Calculated properties

Ba$_2$C$_3$ in No. 58 by PBEsol → electron band mass 0.90 m0